First-principles data

Compound	Symmetry	Functional	Remark	Result
ScInSb2	P2/m	r2SCAN+rVV10	-	density 5.76 g/cm³; energy above competing phases 237 meV/atom; cohesive energy 3.54 eV/atom; states at Fermi level 0.28 per eV per atom
GeW2O6	P21/c	r2SCAN	-	volume 10.5 Å³ per atom
cubic VGd	No. 221	r2SCAN	the magnetic order is undecided	largest atomic moment 7.16 μB; magnetisation 1.83 T; size of the spin polarisation at Fermi level 44 %; lead of parallel spins over the best other order -106 meV per magnetic atom
orthorhombic ScC3N5	No. 51	r2SCAN+rVV10	-	volume 16.7 Å³ per atom